Q: What does HSE06 hybrid DFT give for a substitutional chlorine impurity at the silicon site (ClSi) in FeSi-type ruthenium monosilicide (P2₁3, no. 198)?
A: The minimum Cl–Ru interatomic distance in charge state +1 is 2.24 Å, the off-center distance of the Cl dopant, charge state +1 is 0.23 Å, the minimum Cl–Ru interatomic distance in charge state 0 is 2.24 Å and the off-center distance of the Cl dopant, charge state 0 is 0.26 Å.